{"formula": "ordered Hf₀.₅Zr₀.₅O₂", "sg": "Pc", "case": "N_O, O site, CN = 2 Hf + 1 Zr, ⟨d⟩ = 2.11 Å, M = 0 μB (q = +1) and 1 μB (q = 0)", "xc": "HSE06", "remark": "one charge is never the lowest (negative U)", "offset ΔQ of the potential energy curve minima for charge states +1 and 0 [amu^½ Å]": 6.13, "largest shift in atomic position between the relaxed +1 and 0 charge states [Å]": 0.84}